Computed values

low-density amorphous structure of InGaZnO4 at 5.53 grams per cubic centimetre, O atom (bonded to 2 In and 1 Zn; 3.93 Å from the defect) at an O vacancy holding one H (charge +1; as H on metal; the missing O was bonded to 1 In, 1 Ga and 1 Zn; nearest metals Zn at 1.9 Å, In at 2.1 Å, Ga at 2.7 Å, Zn at 3.4 Å and Zn at 3.4 Å)
functional: LAK on r2SCAN geometries
remark: such values missed their lab check; a learned potential made the glass; includes a lasting rearrangement of the glass; the sign means little, as η is near 1
¹⁷O quadrupole coupling C_Q (eQV_zz/h): -3.86 MHz

amorphous In-Ga-Zn-O (In:Ga:Zn = 3:1:1), O atom (bonded to 4 In; 3.93 Å from the defect) at interstitial H (charge -1; as H on metal; nearest metals In at 1.8 Å, In at 2.2 Å, Ga at 2.9 Å, In at 3.0 Å and Zn at 3.7 Å)
functional: r2SCAN meta-GGA
remark: such values missed their lab check; a learned potential made the glass; usually not the lowest form at this charge; includes a lasting rearrangement of the glass
¹⁷O quadrupole coupling C_Q (eQV_zz/h): 1.49 MHz
asymmetry parameter of the nuclear quadrupole interaction: 0.83